Simulation summary

Within optB88-vdW//rev-vdW-DF2, the dissociation of adsorbed AlCl3F into adsorbed AlCl3 and F on the Al/Ir-terminated IrAl(110) surface (remark: the same calculation in rev-vdW-DF2 missed its lab check; a lower path, on which other bonds change too, may exist; only an estimate, as no saddle converged) is found to have an activation barrier relative to the adsorbed reactant of 1.01 eV.

the reaction Al(CH3)2Cl* → Al(CH3)2* + Cl* on Al-terminated θ-CuAl2(001) precovered with 10.9 N per nm² (1.46 nm² cell) was studied in harmonic transition-state theory on rev-vdW-DF2 (remark: this method missed its lab check on clean surfaces' barriers; the surface itself rearranges; may include a further rebuilding of the surface), where its 200 °C forward rate constant, log10(k/s⁻¹) equals 4.2, its 300 °C forward rate constant, log10(k/s⁻¹) equals 5.8, its 400 °C forward rate constant, log10(k/s⁻¹) equals 7.0 and its log10 of the reverse rate coefficient in s⁻¹ per surface site at 300 °C, for unit coverages of the reacting species equals 12.6.